Crystal  Symmetry  Case  Method  Remark  Result
Ca-Si co-doped h-BN-like AlN (8.33% Ca, 8.33% Si of cation sites), constrained to be planar  -  clamped to the wurtzite phase's (0001) plane at -2% biaxial strain, one quasi-random Al40Ca4Si4N48 cell  PBEsol  not checked against measurements  lattice constant a 3.086 Å; lattice constant c 4.620 Å
amorphous In-Ga-Zn oxide (In:Ga:Zn = 1:1:2)  -  In atom (bonded to 5 O and 1 H; to 6 O without the defect; 1.88 Å from the defect) at an O vacancy holding one H (charge -1; as H on metal; the missing O was bonded to 3 In and 1 Zn; nearest metals Zn at 1.9 Å, In at 2.2 Å, In at 2.6 Å, In at 3.1 Å and Zn at 3.7 Å)  r2SCAN  such values missed their lab check, which had only other elements; a learned potential made the glass; metals trap two of the electrons, and in HSE06 such forms are almost never as stable as charge +1; includes a lasting rearrangement of the glass  quadrupole coupling C_Q of ¹¹⁵In 200 MHz; field-gradient asymmetry η 0.78
bare Cu(111)  -  C atom (bonded to 2 H and 2 C; one of 2 alike) of intact adsorbed BuNH2, coverage 1.14 per nm²  r2SCAN ΔSCF on r2SCAN+rVV10 geometries  not checked against measurements; the hole is probably overscreened in this small cell  core-level C 1s binding-energy shift (relative to C bonded to 2 H and 2 C in gaseous BuNH2, 1.52 and 1.52 Å from its heavy neighbours, after adding the adsorbate-free surface's work function) -0.62 eV; final-state (screening) part of the C 1s shift (relative to C bonded to 2 H and 2 C in gaseous BuNH2, 1.52 and 1.52 Å from its heavy neighbours, after adding the adsorbate-free surface's work function) -1.77 eV
a-InGaZnO (In:Ga:Zn = 1:2:1)  -  O atom (neighbours Ga at 1.84 Å (which has 5 O), Zn at 1.96 Å (4 O), In at 2.10 Å (5 O); 2.51 Å from the defect) at an O vacancy holding one H (charge -1; as H on metal; the missing O was bonded to 3 Ga; nearest metals In at 1.6 Å, Zn at 1.7 Å, In at 2.6 Å, Ga at 2.7 Å and Zn at 3.9 Å)  HSE06 on r2SCAN geometries  such values missed their lab check; a learned potential made the glass; metals trap two of the electrons, and in HSE06 such forms are almost never as stable as charge +1; the sign means little, as η is near 1  quadrupole coupling C_Q of ¹⁷O 2.93 MHz; field-gradient asymmetry η 0.93
the reaction Al(CH3CH(CH2)CH3)2* → Al(CH3CH(CH2)CH3)* + CH3CH(CH2)CH3* on Al/Ir-terminated IrAl(110)  -  -  rev-vdW-DF2  this method puts whole depositions too far uphill  reaction energy (each species adsorbed separately) -0.29 eV
RuF4/RuAl(100) (Al-terminated)  -  -  detailed balance with unit sticking on optB88-vdW//rev-vdW-DF2  the same calculation in rev-vdW-DF2 missed its lab check on binding energies  log10 of the desorption rate constant in s⁻¹ (200 °C) -72.0; log10 of the desorption rate constant in s⁻¹ (300 °C) -56.2; log10 of the desorption rate constant in s⁻¹ (400 °C) -45.1
GaAs  -  N-on-As substitution (NAs), neutral, 1e20 defects/cm³  HSE06 (partly with r2SCAN force constants) + T-matrix and Boltzmann transport  the same calculation in r2SCAN missed its lab check  lattice thermal conductivity at 300 K (with only the defect's mass change) 39.2 W/(m K); lattice thermal conductivity at 300 K (with only the defect's force-constant change) 36.0 W/(m K)
Ta(110) (clean surface)  -  ordered monolayer of the phosphonic acid C12H27O3P (R-PO(OH)2 → RPO3* + H2, R = dodecyl), 4.35 molecules per nm², 1 per cell  rev-vdW-DF2  this kind of calculation missed its lab check  monolayer thickness (from the uncoated surface's top atom to the molecules', not counting H) 15.4 Å
monoclinic HfO2  P21/c, monoclinic  Re-on-Hf substitution (ReHf), in its lowest form at each charge  HSE06  the supercell may bias an open shell's anisotropy; not checked against measurements  slope of the formation energy with tensile biaxial strain in the (001) plane (charge 0) 71 meV/%; slope of the formation energy with tensile strain under uniaxial stress along [100] (charge 0) -4 meV/%
the reaction CH3CH* → CH3C* + H* on Mo(321)  -  -  r2SCAN+rVV10//rev-vdW-DF2  the same calculation in rev-vdW-DF2 missed its lab check  activation barrier from the adsorbed reactant 0.31 eV
gas-phase dissociative ionization e⁻ + Ni(EtCp)(OH) → Ni(OH)⁺ + EtCp + 2 e⁻  -  -  B2GP-PLYP-D3(BJ)//ωB97X-D3(BJ)  not checked against measurements  thermochemical threshold energy at 0 K 11.86 eV
thermal ALD of ruthenium on Ru(0001) with [RuCl2(CO)3]2 as the precursor and H2 as the co-reactant  -  doses: 10 Pa for 2 s then 100 Pa for 10 s, with 5 s purges  a mean-field microkinetic model on rev-vdW-DF2 (worse than guessing on published processes)  this model missed its lab check; the model has no sink for the precursor's carbon, so any that stays limits growth; no sign that the precursor is stable  highest temperature of the ALD window (scanned from 50 to 400 °C) 300 °C